formula & symmetry & method & result \\
\hline
HgAu$_{2}$F$_{8}$ & P4/mcc & r2SCAN + SOC & relaxation-time-normalized electrical conductivity of the undoped crystal parallel to the a axis at 900 K 4e-05 ×10¹⁸ per Ω m s; σ$_{cc}$/τ at zero doping and T = 900 K 7.8e-05 ×10¹⁸ per Ω m s \\
vacancy-ordered double perovskite Rb$_{2}$PdBr$_{6}$ & Fm$\bar{3}$m & HSE06 + SOC & electrical conductivity per relaxation time σ/τ of the undoped material at 600 K 9e-05 ×10¹⁸ per Ω m s; electrical conductivity per relaxation time σ/τ of the undoped material at 900 K 0.0085 ×10¹⁸ per Ω m s \\
Rb$_{2}$AgAsS$_{4}$ & P$\bar{1}$ & r2SCAN + SOC & electrical conductivity per relaxation time σ/τ of the undoped material at 900 K 6.4e-05 ×10¹⁸ per Ω m s \\
K2P3 & Fmmm & HSE06 + SOC & electrical conductivity per relaxation time σ/τ of the undoped material at 600 K 1.8e-05 ×10¹⁸ per Ω m s; electrical conductivity per relaxation time σ/τ of the undoped material at 900 K 0.0021 ×10¹⁸ per Ω m s \\